Simulation summary

crystal & case & functional & remark & ¹⁷O quadrupolar coupling constant C_Q [MHz] \\
\hline
amorphous InGaZnO4 (cooled at 270 K/ps) & O atom (bonded to 1 In and 2 Ga at 1.80 to 2.38 Å), defect-free, quenched sample 1 & r2SCAN with semicore states & such values missed their lab check; a learned potential made the glass & 4.64 \\